DFT results

Task: estimate the r²SCAN+U+rVV10 result for monoclinic magnesium vanadium oxide MgV8O20 (Pm, No. 6).
Answer: V 3d contribution to N(EF) in states per eV per V atom 0.27 and O 2p contribution to N(EF) in states per eV per O atom 0.017